Calculations on Rb2TeO3 (C2/m) with PBEsol yield a minimum distance from O to its nearest neighbors of 1.869 Å and a largest O–ligand distance in the first coordination shell of 1.873 Å.
Calculations on VPO5 (C2/m) with PBEsol yield a minimum distance from O to its nearest neighbors of 1.541 Å and a largest O–ligand distance in the first coordination shell of 1.567 Å.
Calculations on alpha-Ga4GeO8 (C2/m) with r2SCAN yield a minimum distance from O to its nearest neighbors of 1.826 Å and a largest O–ligand distance in the first coordination shell of 2.080 Å.
Calculations on a nanosheet of FeCoO4 (biaxially strained in plane by +1%) with PBEsol (remark: doubtful) yield a minimum distance from O to its nearest neighbors of 1.849 Å.
With PBEsol, we obtain for Ti3VO6 (Pm) a minimum distance from O to its nearest neighbors of 1.917 Å and a largest O–ligand distance in the first coordination shell of 2.147 Å.
Calculations on bayerite H3AlO3 (P21/c) with PBE+D3(BJ) yield a minimum distance from O to its nearest neighbors of 0.980 Å and a largest O–ligand distance in the first coordination shell of 0.988 Å.
With PBE, we obtain for MnVO4 (P21/c) a minimum distance from O to its nearest neighbors of 1.873 Å and a largest O–ligand distance in the first coordination shell of 1.985 Å.
Calculations on CdSnGe2O7 (C2) with r2SCAN yield a minimum distance from O to its nearest neighbors of 1.740 Å and a largest O–ligand distance in the first coordination shell of 1.766 Å.
Calculations on SnWO5 (Pm) (P = 20 GPa) with PBE (remark: doubtful) yield a minimum distance from O to its nearest neighbors of 1.780 Å.
With PBEsol, we obtain for Mg2Zn5O7 (Cm) a minimum distance from O to its nearest neighbors of 1.964 Å and a largest O–ligand distance in the first coordination shell of 1.985 Å.
With PBEsol, we obtain for Bi4AsO4I (C2/m) a minimum distance from O to its nearest neighbors of 2.234 Å and a largest O–ligand distance in the first coordination shell of 2.396 Å.
Calculations on SiO2 (Cc) with PBE yield a minimum distance from O to its nearest neighbors of 1.617 Å and a largest O–ligand distance in the first coordination shell of 1.627 Å.
Calculations on WMoO6 (P21/m) with PBE yield a minimum distance from O to its nearest neighbors of 1.725 Å and a largest O–ligand distance in the first coordination shell of 1.913 Å.
With r2SCAN, we obtain for YScTa2O8 (P2) a minimum distance from O to its nearest neighbors of 1.888 Å and a largest O–ligand distance in the first coordination shell of 2.344 Å.
With PBEsol, we obtain for Li2TaNbO6 (C2) a minimum distance from O to its nearest neighbors of 1.949 Å and a largest O–ligand distance in the first coordination shell of 2.087 Å.
With PBE, we obtain for HfTiO4 (Pc) a minimum distance from O to its nearest neighbors of 1.844 Å.